DFT results

r²SCAN run on Gd2Mn2O7 (Fd-3m), (331) surface (remark: may be polar) finished: surface formation energy = 1.39 J m-2
r²SCAN run on chromia (R-3c, #167) finished: magnetic moment = 0.00 Bohr magnetons per atom
Meep, on r2SCAN with the gap of HSE06 run on PbHfO3 (R-3) finished: polarization extinction ratio (PER) of the wire grid at 193 nm = 46.8 dB, wire grid polarizer transmission (193 nm) = 27 %
r2SCAN+rVV10 run on Al3 La3 Li1 Se12 Te2 Y3 (P3, #143), (10-12) facet (remark: perhaps lowered by a distortion) finished: surface formation energy = 0.70 J m-2